dissociation of adsorbed CCCH(O)O into adsorbed CCCHO and O on Ir(100) by rev-vdW-DF2 -> dTS(C-O), breaking bond 1.96 Å, TS imaginary mode frequency with a frozen slab (absolute value) 267 cm-1, net adsorbate charge at the transition state from Bader analysis -1.30 e, ΔZPE‡ (forward) -0.06 eV